Computed values

RPBE on rescaled r2SCAN geometries run on tungsten (Im-3m, No. 229), substrate-free layer, 1.12 nm thick, parallel to the (110) plane, 5 atomic layers thick, top surface covered by an ordered hydrogen overlayer at 7 atoms nm⁻² finished: DOS(EF) normalised by the number of atoms in the conductor = 0.739 states/(eV atom)